DFT results

Compound & Space group & System & Functional & Remark & Result \\
\hline
layered hexagonal (held flat) GaN with Zn on 8.33% of the cation sites and Ta on 4.17% of the cation sites & - & stress-free, one quasi-random Ga42Zn4Ta2N48 cell & r2SCAN+rVV10 & not checked against measurements & lattice constant a 3.316 Å; lattice constant c 4.724 Å \\
layered hexagonal (held flat) GaN with Y on 16.7% of the cation sites & - & clamped to the wurtzite phase's (0001) plane at +3% biaxial strain, one quasi-random Ga40Y8N48 cell & r2SCAN+rVV10 & - & volume per cation site 23.91 Å³; c/a ratio 1.426; mean in-plane stress (positive if tensile) -3.7 GPa \\
hydrogen-covered silicon (001) 2×1 surface & - & reaction Si2H6(g) + H* → Si2H5* + H2(g) (exchange with a surface group; the molecule's Si atom gives one of its own H atoms to the leaving group, and takes the surface's) at a surface Si atom, 2.36 nm² cell & transition-state theory on r2SCAN+rVV10 & not checked against measurements & log10 of the rate of crossing the barrier in s⁻¹ (from the gas at 1 Torr, per free site, 400 °C) -10.4; log10 of the rate of crossing the barrier in s⁻¹ (from the gas at 1 Torr, per free site, 600 °C) -7.1; log10 of the rate of crossing the barrier in s⁻¹ (from the gas at 1 Torr, per free site, 800 °C) -5.0; log10 of the rate of crossing the barrier in s⁻¹ (from the gas at 1 Torr, per free site, 1000 °C) -3.5; log10 of the rate constant of crossing the barrier in s⁻¹ (from the adsorbed state, 400 °C) -1.9; log10 of the rate constant of crossing the barrier in s⁻¹ (from the adsorbed state, 600 °C) 1.8 \\
quartz (SiO₂) & P3₂21, no. 154 & Os_Si, net spin 2 μB at charge +2 and 1 μB at charge +1 & HSE06 & the spin is unsure & transition level above valence band (+2/+1) 0.91 eV; transition level below conduction band (+2/+1) 6.91 eV \\
the reaction Al(Me-amd)(CH3)2* → Al(Me-amd)(CH3)* + CH3* on Al/Co-terminated CoAl(110) & - & Me-amd: N,N'-dimethylacetamidinate & harmonic transition-state theory on rev-vdW-DF2 & this method missed its lab check on barriers; a bond is so stretched that an adsorbate may be little more than its pieces & log10 of the forward rate constant in s⁻¹ (200 °C) 10.1; log10 of the forward rate constant in s⁻¹ (300 °C) 10.7; log10 of the forward rate constant in s⁻¹ (400 °C) 11.1 \\
splitting of surface-bound NH into adsorbed hydrogen and nitrogen atoms on Al-terminated Al₃Ta(110) & - & - & rev-vdW-DF2 & - & N-H distance in the transition state (breaking bond) 1.66 Å; magnitude of the transition state's imaginary frequency (rigid slab) 1119 cm-1; net Bader charge on the adsorbate in the transition state -2.17 e; zero-point correction to the forward barrier -0.19 eV \\
a-InGaZnO₄ & - & Ga atom (bonded to 4 O; 3.73 Å from the defect) at an O vacancy holding one H (charge -1; as H on metal; the missing O was bonded to 2 In, 1 Ga and 1 Zn; nearest metals Zn at 1.6 Å, Ga at 2.2 Å, In at 2.4 Å, Ga at 3.1 Å and In at 3.3 Å) & LAK on r2SCAN geometries & such values missed their lab check; a learned potential made the glass; metals trap two of the electrons, and in HSE06 such forms are almost never as stable as charge +1 & quadrupole coupling C_Q of ⁷¹Ga 21.3 MHz \\
aqueous cleavage of the Si-O bond of SiF3-OSO2OH (a cluster model of SiO2 in sulfuric acid) by acid hydrolysis with H3O⁺ & - & 3 further explicit waters, etchant at 1 mol/L, associative path & r2SCAN-D4/SMD//B3LYP-D4 & this method missed its lab check; no saddle was found, so a constrained structure stands in for it; probably too high, as the hydronium must stay beside the bond & Gibbs energy of the second transition state relative to the separated reactants (Si-O forms, 25 °C) 14.6 kJ/mol \\